Calculated properties

Hf0.5Zr0.5O2 in the tetragonal P42/nmc structure with Er replacing 6.25% of the cations, charge-balanced by vacancies on 1.56% of the O sites, in-plane lattice fixed to the polar phase's (111) plane at 0% biaxial strain, most stable orientation of this phase, one Hf15Zr15Er2O63 special quasirandom structure
functional: DFT-PBEsol
remark: not checked against measurements
pseudocubic short-axis length: 5.069 angstrom
intermediate pseudocubic lattice parameter: 5.082 angstrom
largest pseudocubic lattice parameter: 5.167 angstrom

MoI4 on Si-terminated tetragonal MoSi2(112)
functional: rev-vdW-DF2
remark: some starts fell apart, so it may be short-lived
ΔE_ZPE upon adsorption: 0.01 eV
net QTAIM charge on the adsorbate: -0.69 e
adsorption-induced work function change at a coverage of one adsorbate per 1.24 nm²: 0.20 eV
highest unscaled harmonic adsorbate frequency ω_max: 199 1/cm

am-In2O3, O atom (bonded to 3 In; 3.96 Å from the defect) at an O vacancy holding one H (charge +1; as H on metal; the missing O was bonded to 3 In; nearest metals In at 1.6 Å, In at 2.2 Å, In at 2.4 Å, In at 3.1 Å and In at 3.8 Å)
functional: DFT-r2SCAN
remark: such values missed their lab check; a learned potential made the glass; includes a lasting rearrangement of the glass
¹⁷O quadrupole coupling C_Q (eQV_zz/h): 3.47 MHz
EFG tensor asymmetry: 0.38

PtAl (No. 198), anti-site disordering, degree of long-range order η = 0.75, 1 for perfect order, 0 for a random alloy, no lattice vibrations, isotropic average
functional: r2SCAN + Kubo-Greenwood on PBEsol geometries
remark: not checked against measurements; the host has few or slow carriers, so it may be off severalfold; spin-orbit coupling, which is left out, would probably raise it
residual resistivity ρ0: 151 μΩ-cm

intermediate in the aqueous cleavage of the Si-C bond of Si(OH)3-CH(SiH3)2 (a cluster model of SiC or SiCO) by F⁻, 3 further explicit waters, etchant at 1 mol/L, associative path; at this point: adduct
functional: B3LYP-D4/C-PCM
r(Si–C_leaving): 1.887 angstrom
silicon–fluorine distance in the new bond: 1.842 angstrom
angle between the newly formed bond and the leaving-group bond: 89 °

corundum (Al2O3), O vacancy, charge -1, spin 1/2, about C1 symmetry, nucleus: Al with 3 O at 1.92 to 2.03 Å, 2.68 Å from the atom with the most spin
functional: DFT-HSE06
remark: this charge is never the stable one; the isotropic part lacks core polarization
isotropic component of the aluminum-27 hyperfine interaction: -9.33 MHz
²⁷Al dipolar hyperfine coupling b (A∥ = a_iso + 2b): 26.1 MHz

gas-phase reaction H2O + Si(OCH3)(OSiH3)3 → CH3OH + Si(OH)(OSiH3)3, second reactant: a molecular model of a methoxy group; surface modeled: silica
functional: transition-state theory with Eckart tunneling on ωB97M-V//ωB97X-D3(BJ)
remark: not checked against measurements
log10 of the high-pressure-limit rate constant (cm³ molecule⁻¹ s⁻¹) at 100 °C: -27.4
log10 of the high-pressure-limit rate constant (cm³ molecule⁻¹ s⁻¹) at 200 °C: -24.8
log10 of the high-pressure-limit rate constant (cm³ molecule⁻¹ s⁻¹) at 300 °C: -23.0
log10 of the high-pressure-limit rate constant (cm³ molecule⁻¹ s⁻¹) at 400 °C: -21.8

reduced-density amorphous InGaZnO4 (ρ = 5.24 g cm⁻³), O atom (bonded to 2 In and 1 Zn; 1.68 Å from the defect) at interstitial H (charge +1; as a hydroxyl; nearest metals Ga at 2.5 Å, Zn at 2.5 Å, Zn at 2.9 Å, In at 3.1 Å and In at 3.4 Å)
functional: LAK on r2SCAN geometries
remark: such values missed their lab check; a learned potential made the glass
¹⁷O quadrupole coupling C_Q (eQV_zz/h): 1.47 MHz

a-SiO2 with 4.1 surface OH sites per nm², band of the Si-O stretch of OH bonded to Hf and Si (mixed with the bend of OH bonded to Si; one mode per cell) at the reacting site after the step O-H* + HfCl4 → O-HfCl3* + HCl, 1.5 nm² per periodic cell
functional: r2SCAN+rVV10
remark: not checked against measurements; one small patch, and a learned potential made the glass; the product may have lower forms
infrared intensity I⊥ (per cell, field perpendicular to the surface plane): 11 km/mol

SiMe3(OMe) adsorbed on 4H-SiC(0001), with one OH on each top Si atom, coverage 1.02 per nm², intact
functional: r2SCAN+rVV10
remark: not checked against measurements; an idealized termination
adsorption energy, negative when adsorption is favourable: -0.55 eV

gaseous Co(CO)2(NO)(NH3)⁺, doublet, cation of: amminedicarbonyl(nitrosyl)cobalt
functional: ωB97X-D3(BJ)
zero-point energy: 1.664 eV

Ta (No. 229), hop of a single Fe impurity into an adjacent Ta vacancy, d = 2.86 Å, Δ(x, y, z) = (0.5, 0.5, 0.5) in fractional coordinates
functional: RPBE + a wind-force scattering model
remark: the same calculation in r2SCAN missed its lab check; its sign is often wrong in transition metals
K (= Z*w·ρ, j ∥ jump direction, negative along the electron flow): 92 μΩ-cm